{"formula": "Au₂AgIn₂Sn", "sg": "P4̄m2", "case": "neutral In on the Ag site (In_Ag), calculated in a cell of 24 atoms", "xc": "r2SCAN+SOC", "remark": "doubtful", "electronic DOS in a window of about ±0.4 eV centered on the Fermi energy [states/eV per atom]": 0.318}
{"formula": "BaSn2Te3", "sg": "C2/c", "xc": "LDA", "remark": "doubtful", "harmonic mean of the directional hole effective masses [m₀]": 0.158}
{"formula": "Hf₃ZrRh₄Cu₄Zn₄", "sg": "I222", "xc": "r2SCAN", "cell volume per atom [Å^3/atom]": 15}
{"formula": "Sr₂SeBr₂", "sg": "R3̄m", "case": "two-dimensional crystal, 3-layer stack", "xc": "HSE06+D3", "CBM depth below vacuum [eV]": 2.9}
{"formula": "FePd₂Cu", "sg": "P4/mmm", "xc": "SevenNet-0 (machine-learned potential)", "remark": "doubtful: it relaxed to a cell whose proportions differ from the given one's by over 8%", "lowest ω_opt(Γ) (< 0 if imaginary) [cm⁻¹]": 90.34}
{"formula": "Ti₄RhAg", "case": "thin (110)-oriented layer, ~8 Å thick, outermost Rh replaced by Cu", "xc": "PBEsol", "net spin moment [μB per atom]": 0.3}
{"formula": "Sc₄In₃AlN₈", "sg": "Pm", "xc": "r2SCAN", "calculated largest Eg near the Fermi energy [eV]": 1.558, "calculated energy gap between occupied and unoccupied states [eV]": 1.558}
{"formula": "Ba3CaTe3Se", "sg": "Amm2", "xc": "PBEsol+D3(BJ)", "calculated energy gap [eV]": 1.5}
{"formula": "Mn₅CoNi₄", "sg": "P4/m", "xc": "EV93", "net spin moment [μB per atom]": 2.3}
{"formula": "HfTiCu₂Ge₄", "sg": "P4mm", "case": "neutral Ti monovacancy (V_Ti), calculated in a cell of 32 atoms", "xc": "optPBE-vdW", "electronic DOS in a window of about ±0.4 eV centered on the Fermi energy [states/eV per atom]": 0.421}
{"formula": "TaS2", "sg": "R-3m", "case": "Li substituting for Ta, 1 in 8", "xc": "r2SCAN+rVV10", "substitutional energy [eV]": 1.3}
{"formula": "Sc₅Se₄S", "sg": "I4/m", "case": "neutral Sc on the Se site (Sc_Se), calculated in a cell of 30 atoms", "xc": "r2SCAN", "electronic DOS in a window of about ±0.4 eV centered on the Fermi energy [states/eV per atom]": 0.617}